Simulation summary

crystal & case & functional & remark & result \\
\hline
a-HfO2, initially bare, after adding HF at 0.8 nm⁻² & recoil ejection of HfF from the surface, 27.29 eV recoil of HfF as a whole along the outward surface normal, 5 Hf-O bonds to the surface, Hf 2.00 Å below the highest atom, 1.19 nm² cell, 0 K, single trajectory, departing fragment = kicked atoms plus any ligands still attached, minus any atoms that broke away & r2SCAN molecular dynamics & a learned potential made the glass & force opposing the fragment's departure at 91.3 fs -0.69 eV/Å; force opposing the fragment's departure at 110.8 fs 2.15 eV/Å; force opposing the fragment's departure at 128.8 fs 2.46 eV/Å; force opposing the fragment's departure at 149.8 fs 0.10 eV/Å; force opposing the fragment's departure at 170.8 fs 2.60 eV/Å; force opposing the fragment's departure at 194.8 fs 1.92 eV/Å \\
a-InGaZnO4, initially bare, after adding HCl at 7.7 nm⁻² & recoil ejection of ZnCl from the surface, single trajectory, E_recoil = 5.208 eV, ZnCl with its bridging ligands kicked collectively along the outward normal, 1 Zn–O + 2 Zn–Cl + 1 Cl–Zn bonds to the surface, Zn depth 0.91 Å below the top atom, cell area 1.16 nm², 0 K, leaving fragment = kicked atoms + ligands still attached − any lost & r2SCAN molecular dynamics & may be off, as the trajectory didn't conserve energy well; a learned potential made the glass & force opposing the fragment's departure at 17.8 fs 2.55 eV/Å; force opposing the fragment's departure at 35.8 fs 2.53 eV/Å; force opposing the fragment's departure at 59.8 fs 2.05 eV/Å; force opposing the fragment's departure at 89.8 fs 1.36 eV/Å; force opposing the fragment's departure at 130.3 fs 0.11 eV/Å; force opposing the fragment's departure at 173.8 fs 0.46 eV/Å \\
H/Si(111) (initially one H atop each surface Si) with 5.2 × 10¹⁴ cm⁻² of the H replaced by I & recoil ejection of SiI from the surface, kick along the outward normal to the group SiI as a whole, which has 3 Si-Si bonds to the surface and whose Si lies 2.45 Å below the highest atom, 1.15 nm² cell at 0 K, one trajectory after a recoil of 29.17 eV, the departing fragment being the kicked atoms with any ligands that hung on them, less any that have broken away & r2SCAN molecular dynamics & - & force opposing the fragment's departure at 8.77 fs 3.11 eV/Å; force opposing the fragment's departure at 17.8 fs 4.37 eV/Å; force opposing the fragment's departure at 26.93 fs 3.60 eV/Å; force opposing the fragment's departure at 36.19 fs 2.10 eV/Å; force opposing the fragment's departure at 45.59 fs 1.67 eV/Å; force opposing the fragment's departure at 55.16 fs 1.58 eV/Å \\